DFT (r2SCAN) predicts that FePdSb4 [P21212] has a formation energy of -0.14 eV/atom.